r²SCAN gives Re on Zn's site in MgZnO2 (space group Pmc21) (an ordered alloy) a nearest-neighbour Re–O distance, charge state 0 of 1.86 angstrom and a Re displacement from the ideal lattice site, charge state 0 of 0.46 angstrom.
HSE06 predicts that Re_Be in wurtzite beryllia has a nearest-neighbour Re–O distance, charge state +4 of 1.71 angstrom, a Re displacement from the ideal lattice site, charge state +4 of 0.34 angstrom, a nearest-neighbour Re–O distance, charge state +3 of 1.82 angstrom, a Re displacement from the ideal lattice site, charge state +3 of 0.28 angstrom, a nearest-neighbour Re–O distance, charge state +2 of 1.83 angstrom and a Re displacement from the ideal lattice site, charge state +2 of 0.32 angstrom.